Calculations on Cs2NpBr2Cl4 (space group I4/mmm) with r2SCAN+rVV10 shifted to the HSE06 gap yield a refractive index at 589 nm (across c) of 1.77 and a refractive index at 589 nm (along c) of 1.81.

With r²SCAN, we obtain for Ni$_5$Si$_3$ (space group Cmmm) an interband ε2 (3 eV) of 10 and an interband ε2 (5 eV) of 9.2.

Calculations on NbTcSi (space group P$\bar{6}$2m) with r²SCAN yield an interband ε2 (0.5 eV) of 55, an interband ε2 (0.75 eV) of 43, an interband ε2 (1 eV) of 31, an interband ε2 (1.25 eV) of 19, an interband ε2 (1.5 eV) of 17 and an interband ε2 (2 eV) of 32.

Calculations on CrPd$_6$Au$_3$ (space group P2$_1$/m) with r²SCAN yield a nearest neighbours (Cr–Pd) of 2.64 Å, a nearest neighbours (Pd–Au) of 2.73 Å and a nearest neighbours (Pd–Pd) of 2.73 Å.

Calculations on Ti$_2$Al$_3$ (space group Fdd2) with r²SCAN yield a bulk modulus of 118 GPa.

Calculations on CeFe2Cl8 (space group C2/m) with HSE yield a sizes of the largest moments within atomic spheres (Fe) of 3.66 μB, a sizes of the largest moments within atomic spheres (Ce) of 0.77 μB and a sizes of the largest moments within atomic spheres (Cl) of 0.13 μB.

With r²SCAN, we obtain for Ca$_5$Rh$_2$Sn (space group I4/mcm) an elastic constant (C11) of 64.8 GPa, an elastic constant (C12) of 40.6 GPa, an elastic constant (C13) of 26.6 GPa, an elastic constant (C33) of 55.7 GPa, an elastic constant (C44) of 26.9 GPa and an elastic constant (C66) of 28.5 GPa.

With r²SCAN, we obtain for LaAg$_2$Sn$_2$ (space group C2/m) an interband ε2 (0.5 eV) of 39, an interband ε2 (0.75 eV) of 28, an interband ε2 (1 eV) of 26, an interband ε2 (1.25 eV) of 27, an interband ε2 (1.5 eV) of 26 and an interband ε2 (2 eV) of 21.

Calculations on Pt2Te3Se (space group C2/m) with r2SCAN+rVV10 yield a mean Bader charge (Pt) of -0.31 e, a mean Bader charge (Te) of 0.28 e and a mean Bader charge (Se) of -0.21 e.

Calculations on IrICl$_2$ (space group P$\bar{1}$) with r2SCAN with spin–orbit coupling yield a valence spin splitting of 0.00 meV, a valence spin splitting coefficient α of 0.00 eV Å, a conduction spin splitting of 0.00 meV and a conduction spin splitting coefficient α of 0.00 eV Å.

With r²SCAN, we obtain for TaMoB2 (space group Amm2) a resistivity times mean free path along worst axis of 12.2 ×10⁻¹⁶ Ω m².

Calculations on BaMn$_2$TiSi$_2$O$_{10}$ (space group P2$_1$/m) with r2SCAN+U yield an electrons per atom (filled shells, Si 3p) of 0.9, a band centre from the valence band top (filled shells, Si 3p) of -5.01 eV, an electrons per atom (filled shells, O 2p) of 5.1 and a band centre from the valence band top (filled shells, O 2p) of -3.15 eV.